formula & space group & functional & formation energy [eV per atom] \\
\hline
B1 Ir4 & P6$_3$/mmc & DFT-r2SCAN & -0.08 \\
PtIrBr7 & C2/m & r2SCAN+rVV10 & -0.34 \\
Hf1 In1 Te5 Y1 & P$\bar{3}$ & r2SCAN+rVV10 & -0.97 \\
Rb2NaCrF6 & Fm-3m & r2SCAN+U & -3.15 \\